First-principles data

Formula; Case; Theory; Remark; Result
rutile TiO2 with 1 Al for Ti and 1 interstitial H in 16 formula units; lowest arrangement found, stress-free, space group P1; HSE06 on r2SCAN+rVV10 geometries; "not checked against measurements; the rutile cell can't hold a distortion that may lower it"; calculated Eg 3.48 eV
polar orthorhombic (Pca21) Hf0.5Zr0.5O2 with Bi on 12.5% of the cation sites and compensating vacancies on 3.12% of the O sites; σ = 0, single SQS configuration, Hf14Zr14Bi4O62; DFT (LDA); not checked against measurements; calculated Eg (counting any defect levels) 2.44 eV
zinc blende GaN with Gd on 4.17% of the cation sites; stress-free, one quasi-random Ga46Gd2N48 cell; DFT (r2SCAN); "the same calculation in HSE06 missed its lab check; 4f levels left out"; calculated Eg (counting any defect levels) 2.20 eV
Be-substituted rocksalt MgO (4 Be_Mg per 16-f.u. cell); (111) epilayer at -2% biaxial strain, single SQS cell of P1 symmetry; DD-PBE0 on r2SCAN+rVV10 geometries; "not checked against measurements; for one orientation of the dopants"; calculated Eg 7.97 eV
Pca2₁ HfO2 with 6.25% Ce on the cation sites; (111) film with εxx = εyy = +2% in the film plane, one Hf30Ce2O64 SQS supercell, homogeneous reversal via space group Pbcm, O atoms traversing the cation planes; HSE06 on r2SCAN+rVV10 geometries; -; calculated Eg (at the transition state) 3.79 eV
4-layer WSe2 with AbA BcB CaC AcA stacking; stacking order: bottom → top, anions: uppercase; rev-vdW-DF2 with spin-orbit coupling; not checked against measurements; calculated Eg 0.94 eV
wurtzite AlN with La on 33.3% of the cation sites; (0001) film at -2% biaxial strain, one quasi-random Al32La16N48 cell; DFT (LDA); the same calculation in HSE06 missed its lab check; calculated Eg (counting any defect levels) 1.84 eV
Lu-substituted Ga0.75Sc0.25N in the layered hexagonal phase, kept flat, with Lu at 16.7% cation-site occupancy; σ = 0, single SQS configuration, Ga28Sc12Lu8N48; DFT-PBEsol; the same calculation in HSE06 missed its lab check; calculated Eg (counting any defect levels) 1.30 eV
rutile TiO2 with 2 Al for Ti and 1 O vacancy in 8 formula units; lowest arrangement found, (001) film clamped to the lattice of RuO2, space group Cm; r2SCAN+rVV10; not checked against measurements; calculated Eg 2.60 eV
bilayer of α-In2Se3 (fourfold side down) in AbBcA CaAbC stacking; stacking order: bottom → top, anions: uppercase; r2SCAN+rVV10; "not checked against measurements; rough, as the gap is nearly or fully closed; a layer's own planes slip at some shifts, so it may keep its form only by symmetry"; calculated Eg 0.07 eV
3-layer stack of WSi2N4 in AbBcBbA BcCaCcB CbBaBbC stacking; stacking order: bottom → top, anions: uppercase; optB86b-vdW; not checked against measurements; calculated Eg 1.93 eV
polar orthorhombic (Pca21) Hf0.5Zr0.5O2 with Al on 6.25% of the cation sites and compensating vacancies on 1.56% of the O sites; (001) film at -3% biaxial strain, one quasi-random Hf15Zr15Al2O63 cell; HSE06 on r2SCAN+rVV10 geometries; not checked against measurements; calculated Eg (counting any defect levels) 5.30 eV
monoclinic (P21/c) Hf0.5Zr0.5O2 with Al on 12.5% of the cation sites and compensating vacancies on 3.12% of the O sites; stress-free, one quasi-random Hf14Zr14Al4O62 cell; HSE06 on r2SCAN+rVV10 geometries; not checked against measurements; calculated Eg (counting any defect levels) 5.35 eV
wurtzite AlN co-doped with Mg (16.7% of cation sites) and Ta (8.33% of cation sites); (0001) film under +3% biaxial strain, one quasirandom Al36Mg8Ta4N48 supercell, lowest of the unconstrained polarization-reversal paths found, 48 f.u. reversed; HSE06 on r2SCAN+rVV10 geometries; -; calculated Eg (at the transition state) 3.23 eV
tetragonal (P42/nmc) Hf0.5Zr0.5O2 with Y on 6.25% of the cation sites, Sc on 6.25% of the cation sites and compensating vacancies on 3.12% of the O sites; stress-free, one quasi-random Hf14Zr14Y2Sc2O62 cell; DFT-PBEsol; not checked against measurements; calculated Eg (counting any defect levels) 4.01 eV
rocksalt-structured GaN with substitutional Nd at a cation fraction of 4.17%; σ = 0, single SQS configuration, Ga46Nd2N48; DFT-PBEsol; "the same calculation in HSE06 missed its lab check; 4f levels left out"; calculated Eg (counting any defect levels) 0.70 eV
monoclinic (P21/c) Hf0.75Zr0.25O2 with uncompensated vacancies on 1.56% of the O sites; stress-free, one quasi-random Hf24Zr8O63 cell; HSE06 on r2SCAN+rVV10 geometries; not checked against measurements; calculated Eg (counting any defect levels) 2.45 eV
cubic zinc-blende Ga0.75Sc0.25N with 16.7% of the cations substituted by Y; σ = 0, single SQS configuration, Ga28Sc12Y8N48; HSE06 on r2SCAN+rVV10 geometries; this method missed its lab check; calculated Eg (counting any defect levels) 3.29 eV
wurtzite GaN co-doped with Mg (33.3% of cation sites) and Ta (16.7% of cation sites); fully relaxed, one Ga24Mg16Ta8N48 SQS, uniform switching through the layered hexagonal (P6_3/mmc) structure; HSE06 on r2SCAN+rVV10 geometries; -; calculated Eg (at the transition state) 2.56 eV
TiO2:Al (rutile, 2 Al_Ti + 1 V_O in 16 f.u.); (101) film, biaxial strain ε = -1%, minimum-energy configuration among those sampled, P1; r2SCAN+rVV10; "not checked against measurements; the rutile cell can't hold a distortion that may lower it; for one orientation of the dopants"; calculated Eg 2.32 eV
polar orthorhombic (Pca21) Hf0.5Zr0.5O2 with Y on 12.5% of the cation sites and compensating vacancies on 3.12% of the O sites; (111) film at 0% biaxial strain, one quasi-random Hf14Zr14Y4O62 cell; HSE06 on r2SCAN+rVV10 geometries; not checked against measurements; calculated Eg (counting any defect levels) 5.31 eV
polar orthorhombic (Pca21) ZrO2 with In on 6.25% of the cation sites and Ta on 6.25% of the cation sites; stress-free, one quasi-random Zr28In2Ta2O64 cell, uniform polarization reversal with oxygen crossing the cation planes, through Pbcm; HSE06 on r2SCAN+rVV10 geometries; -; calculated Eg (at the transition state) 5.28 eV
wurtzite AlN co-doped with Zn (25% of cation sites) and Zr (25% of cation sites); σ = 0, single SQS configuration, Al24Zn12Zr12N48; DFT (r2SCAN); the same calculation in HSE06 missed its lab check; calculated Eg (counting any defect levels) 2.01 eV
wurtzite ZnO with Ca on 4.17% of the cation sites; stress-free, one quasi-random Zn46Ca2O48 cell; HSE06 on r2SCAN+rVV10 geometries; this method missed its lab check; calculated Eg (counting any defect levels) 2.68 eV
ZrO2 in the tetragonal P42/nmc structure with Gd replacing 6.25% of the cations, charge-balanced by vacancies on 1.56% of the O sites; epitaxially strained to the (001) plane of the polar phase at -3% biaxial strain, in its own lowest-energy orientation, single Zr30Gd2O63 SQS; HSE06 on r2SCAN+rVV10 geometries; "not checked against measurements; 4f levels left out"; calculated Eg (counting any defect levels) 5.46 eV
polar orthorhombic (Pca21) Hf0.5Zr0.5O2 with Gd on 6.25% of the cation sites and compensating vacancies on 1.56% of the O sites; (001) film with εxx = εyy = -3% in the film plane, one Hf15Zr15Gd2O63 SQS supercell, homogeneous reversal via space group Pbcm, O atoms traversing the cation planes; HSE06 on r2SCAN+rVV10 geometries; 4f levels left out; calculated Eg (at the transition state) 4.82 eV
wurtzite Al0.67Sc0.33N doped with 12.5% Y on the cation sites; σ = 0, single SQS configuration, Al26Sc16Y6N48; HSE06 on r2SCAN+rVV10 geometries; this method missed its lab check; calculated Eg (counting any defect levels) 4.23 eV
Dy-doped anatase TiO2 with 2 Dy substituting for Ti and 1 oxygen vacancy per 16 formula units; minimum-energy configuration among those examined, symmetry P1, at zero applied stress; DD-PBE0 on r2SCAN+rVV10 geometries; "not checked against measurements; the anatase cell is probably only metastable; 4f levels left out"; calculated Eg 3.79 eV
HfO2:Y,Ge (antipolar Pbca, Y = 12.5% of cations, Ge = 6.25% of cations, compensating V_O = 3.12% of O sites); σ = 0, single SQS configuration, Hf26Y4Ge2O62; HSE06 on r2SCAN+rVV10 geometries; not checked against measurements; calculated Eg (counting any defect levels) 5.33 eV
Ruddlesden-Popper Sr2TiO4; (001) film at +1% biaxial strain, space group I4/mmm; HSE06 on r2SCAN+rVV10 geometries; not checked against measurements; calculated Eg 3.49 eV
polar α-In2Se3-type monolayer Ga2Se3 covered with a monolayer of MoSe2; commensurate 2×2/√3×√3 heterobilayer, twist angle 30°, strain applied to the polar layer, whose dipole points away from MoSe2 on its 6-fold coordinated face; HSE06 on r2SCAN+rVV10 geometries; not checked against measurements; calculated Eg 0.91 eV
polar orthorhombic (Pca21) ZrO2 with Dy on 6.25% of the cation sites and compensating vacancies on 1.56% of the O sites; no applied stress, one quasirandom Zr30Dy2O63 supercell, single-domain homogeneous reversal, Pbcm-mediated, O crossing from one side of the cation planes to the other; HSE06 on r2SCAN+rVV10 geometries; 4f levels left out; calculated Eg (at the transition state) 4.64 eV